formula	space group	case	theory	remark	result
cubic TiSrO3	-	H at an interstitial site	DD-RSH-CAM	-	d_min(H–O), q = +1 0.96 Å; d_min(H–O), q = 0 0.95 Å
gas-phase dissociative ionization e⁻ + AsHEt → AsEt + H⁺ + 2 e⁻	-	-	CCSD(T)//ωB97X-D3(BJ)	not checked against measurements	thermochemical threshold at 0 K 16.48 eV
freestanding (101)-oriented ZrO2 thin film 8 cation layers thick, cut from the ferroelectric orthorhombic Pca2_1 phase	-	polar axis [001], H2O-covered surfaces (3 H2O/37 Å² each)	PBEsol on r²SCAN+rVV10 geometries	not checked against measurements; includes the effect of the field from its faces' net charge; it may have no barrier to the lower form; only metastable	slab energy in excess of the bulk crystal and free H2O at 0 K, divided by the total area of both surfaces -0.012 J/m^2; excess energy over the bulk monoclinic (P21/c) polymorph and free H2O molecules at 0 K 48.9 meV per cation
amorphous In-Ga-Zn oxide (In:Ga:Zn = 1:3:2)	-	O atom (bonded to 2 Ga and 1 Zn; 3.44 Å from the defect) at interstitial H (charge -1; as a hydroxyl; nearest metals Zn at 2.2 Å, Ga at 2.5 Å, Ga at 2.7 Å, In at 2.8 Å and Ga at 3.0 Å)	r²SCAN	such values missed their lab check; a learned potential made the glass; it may ionize in a larger cell; metals trap two of the electrons, and in HSE06 such forms are almost never as stable as charge +1; includes a lasting rearrangement of the glass	oxygen-17 quadrupolar coupling C_Q 4.25 MHz; electric field gradient asymmetry parameter 0.60
amorphous Al2O3 film on amorphous InGaZnO4	-	Si on Ga's site with added H (charge +2; 2.2 Å into the amorphous InGaZnO4 from the interface; nearest its centre are O at 1.1 Å, Zn at 1.9 Å and O at 1.9 Å) in a stack	PBEsol on HSE06 geometries	atoms' shifts narrowly missed their lab check; one small model of the interface; includes a wider rearrangement of the stack	initial-state shift in the 1s binding energy of one oxygen atom caused by the defect centered 1.1 Å away 0.91 eV; initial-state shift in the 2p binding energy of one zinc atom caused by the defect centered 1.9 Å away 0.38 eV; defect-induced O 1s XPS binding energy shift in the initial-state approximation for the one atom of the lower-valued of 2 types located 1.9 Å from the center of the defect 0.19 eV; initial-state ΔBE(O 1s) due to the defect (single atom, higher ΔBE of 2 site types 1.9 Å from defect center) 1.20 eV; initial-state shift in the 2p binding energy of one gallium atom caused by the defect centered 2.0 Å away 0.61 eV; initial-state shift in the 1s binding energy of one oxygen atom caused by the defect centered 2.8 Å away 0.82 eV
outward diffusion of F at the Al/Co-terminated CoAl(110) surface	-	1.5 F atoms/nm², from its most stable site up to 2.15 Å deep to that on the surface	r²SCAN+rVV10 on rescaled rev-vdW-DF2 geometries	not checked against measurements; the slab may have a lower magnetic state	overall energy barrier without zero-point correction 0.09 eV
adsorbate-free β-Ga2O3(010)	-	Cl atom (bonded to 2 Ga of the surface) of the adsorbed product of the step MoO2Cl2 → MoO2Cl* + Cl*, adsorbed at an areal density of 0.73/nm²	HSE06 ΔSCF on r²SCAN+rVV10 geometries	its lab check passed, but had no case like this; the surface is metastable, as it has a lower form; the product may have lower forms	chlorine 2p3/2 ionisation energy referred to the adsorbate-free surface's vacuum level after calibration against a single measured line 205.47 eV
Sn–N bond cleavage in Sn(OH)3-NHSn(OH)3 (a cluster model of an oxidized tin nitride surface) by HF in aqueous solution	-	microsolvated by 3 extra waters, 1 mol/L etchant, metal binds the entering ligand first	r²SCAN-D4/SMD//B3LYP-D4	this method missed its lab check; includes the metal's uptake of water; the metal may hold too few waters; forms with a further bridge, which can be much lower, were left out	complexation free energy at 25 °C (reactant complex minus separated reactants) -103.5 kJ mol⁻¹; G_rel(TS1) for Sn-F formation, Sn-O scission and H transfer (T = 25 °C, separated reactants = 0) -87.2 kJ mol⁻¹; Gibbs free energy change from the separated reactants to the bond-intact intermediate bearing a new non-water ligand on the metal center at 25 °C -132.4 kJ mol⁻¹; G_rel(TS2) at 25 °C (Sn–N bond rupture, isolated reactants = 0) -75.6 kJ mol⁻¹; G(product complex) − G(separated reactants) at 25 °C -132.3 kJ mol⁻¹
Si(NHSiH3)2F-NHSiH3 (silicon nitride cluster model) + H2F3⁻ in water at the first intermediate of Si-N cleavage	-	3 further explicit waters, etchant at 1 mol/L, associative path; at this point: adduct	B3LYP-D4/C-PCM	-	Si-N bond distance (bond to the leaving group) 1.736 Å
the reaction Al(acac)Cl* → AlCl* + acac* on Al/Rh-terminated RhAl(110)	-	acac: acetylacetonate	optB88-vdW//rev-vdW-DF2	this method puts whole depositions too far uphill	reaction energy relative to isolated adsorbed species, without coadsorbate interactions 0.96 eV
HfSiO4 (amorphous)	-	reaction Hf-O + H2O → Hf-OH + H-O of one molecule with one Hf-O bond, for one 2.1 Å Hf–O bond chosen for its low-energy transition state, attacked Hf coordinated by 5 O, leaving O by 3 Hf, Hf–O–Hf angles 97° and 108° to that bond	r²SCAN on r²SCAN+rVV10 geometries	not checked against measurements; a learned potential made the glass; the search is unsure in glasses with a metal	ΔE(free molecule + empty glass → pre-reaction complex) -1.04 eV
a-InGaZnO4	-	O atom (of a hydroxyl; neighbours Ga at 1.88 Å (which has 4 O), Zn at 2.09 Å (5 O), Zn at 2.25 Å (5 O); H at 0.974 Å; 0.97 Å from the defect) at interstitial H (charge +1; as a hydroxyl; nearest metals Ga at 2.4 Å, Zn at 2.5 Å, Zn at 2.7 Å, Zn at 2.8 Å and Ga at 3.0 Å)	HSE06 on r²SCAN geometries	such values missed their lab check; a learned potential made the glass	oxygen-17 quadrupolar coupling C_Q -6.10 MHz; electric field gradient asymmetry parameter 0.89
aqueous H2O + Si(OH)3(OIn(OH)2(H2O)) reaction that gives Si(OH)4 + In(OH)3(H2O)	-	1 mol dm⁻³ in pure water, undissociated forms, no explicit solvent	LC-ωPBE-D3(BJ)/SMD//B3LYP-D4	checked against only a few measurements	Gibbs free energy of reaction at 25 °C 13.1 kJ mol⁻¹
HfO2(-111) (monoclinic, clean surface)	-	C atom (in C3H10NSi; bonded to 3 H and Si; one of 3 alike) of reacted SiMe3(NHSiMe3) (split into C3H9Si (on O) and C3H10NSi (on Hf)), adsorbed at an areal density of 0.76/nm²	r²SCAN ΔSCF on r²SCAN+rVV10 geometries	not checked against measurements; other products may be lower	core-level C 1s binding-energy shift (relative to C bonded to 3 H and Si in gaseous SiMe3(NHSiMe3)) -0.51 eV; initial-state part of the C 1s shift (relative to C bonded to 3 H and Si in gaseous SiMe3(NHSiMe3)) 0.35 eV; final-state (screening) part of the C 1s shift (relative to C bonded to 3 H and Si in gaseous SiMe3(NHSiMe3)) -0.86 eV
an isolated pair of neutral He and Lu atoms	-	lowest electronic state found, head-on collision, by centre-of-mass energy	scalar-relativistic r²SCAN	not checked against measurements	r_min(E = 1 eV) 1.809 Å; r_min(E = 3 eV) 1.500 Å; r_min(E = 10 eV) 1.202 Å; r_min(E = 30 eV) 0.931 Å; r_min(E = 100 eV) 0.660 Å; r_min(E = 300 eV) 0.4653 Å
interstitial H2 molecule in amorphous In-Ga-Zn oxide (In:Ga:Zn = 1:2:1)	-	averaged over sites neighbouring voids	HSE06 (relaxed in HSE06) + transition-state theory with r²SCAN prefactors	a learned potential made the glass; not checked against measurements	log10 of the per-second rate of H2 relocation over the lowest barrier, 0 charge state, 100 °C -0.9; log10 of the per-second rate of H2 relocation over the lowest barrier, 0 charge state, 250 °C 2.9; log10 of the per-second rate of H2 relocation over the lowest barrier, 0 charge state, 400 °C 5.0
gas-phase reaction LaCp3(NH3) → LaCp3 + NH3	-	-	a collision-limit estimate on PBE0-D3(BJ)	not checked against measurements	upper limit of log10 k∞ (k∞ in s⁻¹) at 200 °C 8.8; upper limit of log10 k∞ (k∞ in s⁻¹) at 300 °C 10.1; upper limit of log10 k∞ (k∞ in s⁻¹) at 400 °C 11.1
gas-phase reaction [ZnH(vinyl)]2 → 2 ZnH(vinyl)	-	-	a collision-limit estimate on CCSD(T)//PBE0-D3(BJ)	not checked against measurements	upper limit of log10 k∞ (k∞ in s⁻¹) at 200 °C 12.4
near-interface V_O at the 4H-SiC(0001)/Al2O3 interface	-	5.9 Å into the amorphous Al2O3 from interface 1, the Si face, (0001), of 4H-SiC against Al2O3, at a site bonded to 3 Al, Fermi level at the VBM of 4H-SiC, against O2 molecules	HISS	one site in one model; includes a wider rearrangement of the stack; not converged with the cell's size; a lower structure may be missing; not checked against measurements	E^f (q = +2) 1.79 eV
EtOH adsorbed on bare Si(100), with buckled dimers (p(2×2))	-	adsorbed as the whole molecule, 0.85 per square nanometre	r²SCAN+rVV10	-	q_ads (Bader, net) -0.05 e; adsorption-induced vacuum level shift -0.91 eV
a-Ga-Zn-O (Ga:Zn = 2:1) containing an H_i defect	-	realization no. 3 of the 168-atom cell, electron chemical potential at the CBM, atomic reference ½H2	HSE06 (relaxed in HSE06)	a learned potential made the glass; not checked against measurements; includes a lasting rearrangement of the glass	formation energy of a hydroxyl with two nearby trapped electrons at the most stable site in charge state -1 -0.11 eV
Al(acac) adsorbed on Rh(211)	-	acac: acetylacetonate	RPBE//rev-vdW-DF2	the same calculation in rev-vdW-DF2 missed its lab check	energy of formation from Al(s), CH4(g), H2O(g) and H2(g) 3.26 eV
Cl at the Σ3 (111)[1-10] symmetric tilt grain boundary in bcc Mo	-	1.45 solute atoms per nm²	GGA-PBEsol	the same calculation in r2SCAN missed its lab check	segregation energy at the most stable site, relative to the most stable site in bulk Mo (negative = bound) -1.72 eV
amorphous Al2SiO5	-	reaction Al-O + H2O → Al-OH + H-O of one molecule with one Al-O bond, at the bond with the lowest transition state found	r²SCAN+rVV10	barely checked against measurements; a learned potential made the glass; probably about 0.2 eV too low, to judge by coupled cluster on molecules; the search is unsure in glasses with a metal; a higher saddle may lie on the way	activation energy Ea from the lowest-energy pre-reaction state at the bond 0.55 eV
methyl-terminated amorphous SiO2 with residual OH (2.8 Si-CH3 and 1.4 OH per nm²), a model of SiOCH	-	reaction C-H* + RuO4 → C-(RuO4·H)* at a full inhibitor layer of acetic acid (bound by AcOH + OH* → C2H3O2* + H2O; 0.7 per nm²), 1.45 nm² supercell, gas pressure 10 Pa	transition-state theory on rev-vdW-DF2//r²SCAN+rVV10	not checked against measurements; one patch of a glass that a learned potential made; the slab may have a lower form; with estimated vibrations	activation energy for reaction out of the adsorbed state from the Arrhenius equation at 250 °C 1.14 eV; log10 k_fwd (k_fwd in s⁻¹, adsorbed reactant) at 250 °C 0.8; decadic logarithm of the reverse reaction rate constant, k in s⁻¹, at 250 °C 0.7; log10(r_fwd / s⁻¹) per site at 250 °C, reverse reaction neglected -7.0
ordered Hf0.5Zr0.5O2	Pc, No. 7	substitutional Fe on the Hf site, polar orthorhombic phase, Hf and Zr in alternate (001) planes, charge +2, spin 2, about C1 symmetry, nucleus: Zr with 7 O at 2.01 to 2.35 Å, 3.28 Å from the atom with the most spin	PBEsol on HSE06 geometries	not checked against measurements; a lower, rearranged state exists; the ground state is unsure	quadrupole interaction constant eQV_zz/h for zirconium-91 32.6 MHz
gas-phase dissociative ionization e⁻ + SiF2(OEt) → SiF(OEt)⁺ + F + 2 e⁻	-	-	r²SCAN-D4//ωB97X-D3(BJ)	not checked against measurements	thermochemical threshold at 0 K 13.79 eV
bixbyite In2O3	Ia-3	Sc on In's site, on the In site with 6 O neighbours at a mean 2.19 Å, net spin 1 μB at charge +1 and 0 μB at charge 0	HSE	from an extrapolated curve; such barriers missed their lab check, and real ones can be far lower	Marcus-theory energy barrier to electron capture, initial charge +1 0.57 eV
adsorbate-free Cu(111) surface	-	ordered monolayer of the thiol C12H23F3S (R-SH → RS* + ½ H2, R = 12,12,12-trifluorododecyl), molecular coverage 3.04 nm⁻², 1 per periodic cell	BEEF-vdW on rev-vdW-DF2 geometries	not checked against measurements	work function of the unfunctionalized surface 4.98 eV
a-In-Ga-Zn-O (In:Ga:Zn = 2:1:1) containing an H_i defect	-	realization no. 6 of the 171-atom cell, electron chemical potential at the CBM, atomic reference ½H2	DD-PBE0	a learned potential made the glass; the activation energy is too high, to judge by measurements	sum of the lowest formation energy and the long-range migration barrier, charge +1 0.46 eV
bare RuAl(110) surface	-	surface Ru atom (bonded to 6 Al and 4 Ru, and to 2 C and Co of the adsorbate; 0.1 Å above the adsorbate-free surface's top heavy atom) beside reacted dicobalt hexacarbonyl tert-butylacetylene (split into C10H9Co2O4 (on Al and Ru), 2 × CO (on Ru) and H (on Ru)), adsorbed at an areal density of 1.00/nm²	PBEsol ΔSCF on r²SCAN+rVV10 geometries	its lab check passed, but had no case like this; its calibration, in a metal, may not carry over; other products may be lower	binding energy of the Ru 3d5/2 photoemission line (zero at the Fermi level, calibrated using one measured line) 279.35 eV
gas-phase dissociative electron attachment e⁻ + GeMe3(NMe2) → GeMe3 + NMe2⁻	-	-	B2GP-PLYP-D3(BJ)//ωB97X-D3(BJ)	not checked against measurements	thermochemical threshold at 0 K 2.82 eV